{"formula": "Ta2Co3Ni(01-15)", "sg": "R-3m", "xc": "r2SCAN", "E_surf [J m⁻²]": 2.80}
{"formula": "Sr2CoRh", "sg": "R3m", "xc": "PBEsol", "largest site-resolved magnetic moment [μB]": 1.27, "saturation magnetic polarisation J_s [T]": 0.00, "magnitude of the spin polarisation P at the Fermi energy [%]": 0.00, "lowest energy among non-FM spin configurations, referenced to FM [meV per magnetic atom]": -6}
{"formula": "TaMo2C2", "sg": "Cmcm", "xc": "r2SCAN", "ΔH_f [eV atom⁻¹]": -0.30}
{"formula": "SrAg2SnO4", "sg": "C2/c", "xc": "r2SCAN", "ΔH_f [eV atom⁻¹]": -1.55}
{"formula": "ZnMn4O5(0001)", "sg": "P6_3mc", "xc": "r²SCAN+U", "remark": "may be polar", "E_surf [J m⁻²]": 1.43}
{"formula": "Be2AlO2N", "sg": "Cmc2_1", "xc": "HSE06", "calculated band gap [eV]": 6.97}
{"formula": "Zr8TaN9", "sg": "I4/mmm", "case": "(110) surface", "xc": "r2SCAN", "work function [eV]": 2.11}
{"formula": "TiW2O6", "sg": "P4_2/mnm", "xc": "r²SCAN+U", "volumetric mass density [g/cm³]": 8.38, "energy above the convex hull of competing phases [meV per atom]": 15}
{"formula": "NbRuS4", "sg": "Pc", "xc": "r²SCAN+rVV10", "calculated band gap [eV]": 0.00}
{"formula": "rock-salt LaSe(100)", "xc": "r2SCAN", "work function [eV]": 2.36}
{"formula": "Mo3Mn", "sg": "P4/mmm", "xc": "r2SCAN", "largest site-resolved magnetic moment [μB]": 3.08, "saturation magnetic polarisation J_s [T]": 0.36, "magnitude of the spin polarisation P at the Fermi energy [%]": 20, "lowest energy among non-FM spin configurations, referenced to FM [meV per magnetic atom]": 118}
{"formula": "Si2O3NH", "sg": "R3m", "xc": "r²SCAN+rVV10", "magnetization M [Bohr magnetons per atom]": 0.00}
{"formula": "Ni3Ga2Ge", "sg": "C2/m", "xc": "r2SCAN", "volumetric mass density [g/cm³]": 8.16, "energy above the convex hull of competing phases [meV per atom]": 21, "cohesion energy [eV atom⁻¹]": 4.26, "density of states at the Fermi energy [per eV per atom]": 0.42}
{"formula": "YCF7", "sg": "P2_1", "xc": "r²SCAN+rVV10", "calculated band gap [eV]": 8.08}
{"formula": "BaSrCu2S3", "sg": "R3m", "xc": "r2SCAN", "magnetization M [Bohr magnetons per atom]": 0.00}
{"formula": "Ti5VN8", "sg": "F-43m", "xc": "r2SCAN", "compression modulus [GPa]": 248}
{"formula": "epsilon-Fe2O3", "xc": "r²SCAN+U", "volumetric mass density [g/cm³]": 4.97, "lab value": "Fe2O3 (R-3c): density 5.12 g/cm³ (given as specific gravity)"}
{"formula": "YMnB2", "sg": "Pnma", "xc": "PBEsol", "average volume per atom [A^3/atom]": 11.3}
{"formula": "Ti4MnIn3", "sg": "P4/mmm", "xc": "r2SCAN", "compression modulus [GPa]": 97}
{"formula": "AgNbSiS4", "sg": "Pnma", "xc": "r²SCAN+rVV10", "magnetization M [Bohr magnetons per atom]": 0.00}
{"formula": "V11Mn8Al5", "sg": "Cmmm", "xc": "r2SCAN", "average volume per atom [A^3/atom]": 13.8}
{"formula": "Ti2WO6", "sg": "P-42_1m", "xc": "r²SCAN+U", "average volume per atom [A^3/atom]": 10.9}
{"formula": "NbSn2", "sg": "I4/mcm", "xc": "r²SCAN+rVV10", "ΔH_f [eV atom⁻¹]": -0.12}
{"formula": "Zn2Al2O5", "sg": "P6_3/mmc", "xc": "r2SCAN", "volumetric mass density [g/cm³]": 4.31, "energy above the convex hull of competing phases [meV per atom]": 230, "cohesion energy [eV atom⁻¹]": 5.09}